Computed values

When a Sr antisite on the Bi site in monoclinic Sr2Bi2O2S3 (C2/m, monoclinic) (in the growth regime where the defect forms most readily) is calculated with r2SCAN with HSE06 band edges, the formation energy with Fermi level at valence band top (charge 0) is 1.80 eV and the formation energy with Fermi level at valence band top (charge -1) is 1.81 eV.
When the La vacancy in monoclinic LaSiP3 (P21/c, monoclinic) (in the growth regime where the defect forms most readily) is calculated with r2SCAN with HSE06 band edges, the formation energy with Fermi level at valence band top (charge -3) is 5.17 eV.
When O vacancy in Mg3HgO4 (Cmmm) (site 4h at 0.22 0 0.5) is calculated with r2SCAN with HSE06 band edges (remark: further charges may be stable), the zero phonon line (hole capture at charge 0) is 1.17 eV, the relaxation energy (hole capture at charge 0) is 0.69 eV, the mean phonon energy (hole capture at charge 0) is 44 meV, the lower bound on the Huang Rhys factor (hole capture at charge 0) is 15.7 and the classical barrier to nonradiative capture (hole capture at charge 0) is 0.09 eV.
When As migration by the interstitial mechanism in SiC (4H, charge +3) is calculated with hybrid DFT (HSE06) (remark: this method missed its lab check), the migration barrier (within the (0 0 1) plane) is 2.11 eV.
When the (22-1) surface plane of monoclinic MgWO4 (P2/c, monoclinic) (terminated by 0.5 O (out of MgWO4) over MgWO3.5 (out of MgWO4) and MgWO4, from the bulk band edges) is calculated with hybrid DFT (HSE06), the electron affinity is 4.79 eV.
We ran r2SCAN+rVV10 on the (100) surface plane of tetragonal In2TeSe4 (I4/m, tetragonal) (terminated by Se over Se and In2Te) and found that its outer atoms move out from slab middle (Se) is -0.11 Å.
When the (001) surface plane of orthorhombic BaMoOF4 (Pbcm, orthorhombic) (terminated by a half-occupied layer of O over F) is calculated with r2SCAN+U, the outer atoms move out from slab middle (O) is -0.12 Å.
We ran DFT (r2SCAN) on a neutral Ca vacancy in CaMg3SiN4 (I41/a) (Ca-rich) and found that its unrelaxed formation energy is 6.71 eV and its change of net moment is 2 μB.
We ran DFT (r2SCAN) on a self-trapped hole in orthorhombic YF3 (Pnma) and found that its trapping energy is 1.57 eV, its level above valence band is 4.24 eV, its distortion energy is 2.67 eV and its hopping barrier is 0.15 eV.
When an Al antisite on the Li site in rhombohedral K2LiAlH6 (R-3m, rhombohedral) is calculated with r2SCAN with HSE06 band edges (remark: further charges may be stable), the transition level above valence band (+2/0) is 2.71 eV and the transition level below conduction band (+2/0) is 0.98 eV.
We ran hybrid DFT (HSE06) on the (10-1) surface of titanite-type CaSi2O5 (C2/c) (ending in half a plane of SiO2 over O, from the bulk band edges) and found that its electron affinity is 0.91 eV.
We ran DFT (r2SCAN) on the (010) surface plane of orthorhombic Sc3Se2S (Immm, orthorhombic) (terminated by Sc3Se2S over Sc3Se2S) and found that its tensile surface stress averaged over directions is 2.9 N/m.
When a self-trapped electron in La2MgTiO6 (P21/c) is calculated with DFT (r2SCAN), the trapping energy is 0.62 eV, the level below conduction band is 1.50 eV, the distortion energy is 0.88 eV and the hopping barrier is 0.27 eV.
We ran hybrid DFT (HSE06) on the (100) surface plane of monoclinic AgNb2PS10 (C2/c, monoclinic) (terminated by S over Ag, from the bulk band edges) and found that its electron affinity is 3.63 eV.
We ran DFT (r2SCAN) on B-Gd2O3 and found that its energy above hull is 21 meV/atom, its cohesive energy is 7.01 eV/atom and its density is 8.32 g/cm³. Experimentally, it has a density of 8.298 g/cm³ (monoclinic).
When the (100) surface plane of orthorhombic TaFeP (Pnma, orthorhombic) (terminated by Fe over P) is calculated with DFT (r2SCAN), the work function is 4.58 eV.
When the (100) surface plane of tetragonal CaLa2Se4 (I-42d, tetragonal) (terminated by a half-occupied layer of Se over La, 2 Se and 2 La and, on the other side, terminated by a half-occupied layer of Se over 2 Ca) is calculated with r2SCAN+rVV10, the mean surface energy is 0.75 J/m², the filled surface states above valence top is 0.13 eV and the mean tensile surface stress averaged over directions is 0.5 N/m.
When the (0001) surface plane of hexagonal Ba3CaRu2O9 (P63/mmc, hexagonal) (terminated by a half-occupied layer of Ca over 3 O, from the bulk band edges) is calculated with DFT (r2SCAN), the electron affinity is 1.66 eV.
We ran r2SCAN with HSE06 band edges on the P vacancy in zinc blende AlP and found that its transition level above valence band (+3/+2) is 0.45 eV, its transition level below conduction band (+3/+2) is 1.84 eV, its transition level above valence band (+2/+1) is 0.45 eV, its transition level below conduction band (+2/+1) is 1.84 eV, its transition level above valence band (+1/0) is 1.80 eV and its transition level below conduction band (+1/0) is 0.49 eV.
We ran r2SCAN with HSE06 band edges on a vanadium antisite on the Zn site in orthorhombic Zn2VN3 (Cmc21, orthorhombic) (remark: further charges may be stable) and found that its emission width at 300 K (electron capture at charge +3) is 0.38 eV.
When the (011) surface plane of monoclinic CuMg(SeO4)2 (P21/c, monoclinic) (terminated by O over O, from the bulk band edges) is calculated with DFT (r2SCAN), the electron affinity is 6.65 eV.
When N interstitial migration in corundum Al2O3 (q = +3) is calculated with CCSD(T) embedded in RPA+ (remark: r2SCAN's barrier changed by +0.36 eV from the smaller supercell to the larger, so it may not be converged in the cell's size; r2SCAN's value in the smaller cell, where this and the later corrections are taken, differs from the larger cell's by 0.36 eV; this method missed its lab check), the migration barrier (in all three dimensions) is 3.42 eV.
When Cl at the O position in monoclinic AgAuO2 (P21/c, monoclinic) (host decomposition products as atomic reservoirs) is calculated with r2SCAN with HSE06 band edges (remark: further charges may be stable), the formation energy with Fermi level at valence band top (charge +1) is 0.94 eV, the formation energy with Fermi level at valence band top (charge 0) is 2.51 eV and the formation energy with Fermi level at valence band top (charge -1) is 4.16 eV.
We ran RPA+ on HSE06's orbitals on Pt interstitial migration in zinc blende BAs (q = 0) (remark: r2SCAN's value in the smaller cell, where this and the later corrections are taken, differs from the larger cell's by 0.21 eV; this method missed its lab check) and found that its migration barrier (in all three dimensions) is 1.02 eV.